Computed values

| Crystal | Space group | Case | Theory | Remark | Result |
|---|---|---|---|---|---|
| beta-Si3N4 | - | Pt_Si center, spin magnetic moments of 1 and 0 μB in charge states -3 and -4, respectively | DD-r²SCAN + one-dimensional multiphonon theory with HSE06 coupling | an unsure charge correction; the repulsion is overstated; depends on where the coupling is taken; such values missed their lab check badly, and real capture can be far faster | direct multiphonon capture cross-section at 300 K (electron capture at charge -3) 1.4e-24 cm² |
| beta-Ga2O3 | C2/m | V_O–V_O center, 3-fold Ga-coordinated O site (mean distance 1.91 Å) and 3-fold Ga-coordinated O site (mean distance 1.87 Å), total magnetic moment 1 μB for q = +1 and 0 μB for q = 0, metastable configuration for q = 0 | r²SCAN + one-dimensional multiphonon theory with HSE06 coupling | one charge is never the lowest (negative U); the host also self-traps holes; such values missed their lab check badly, and real capture can be far faster | direct multiphonon capture cross-section at 300 K (hole capture at charge 0) 2.7e-20 cm² |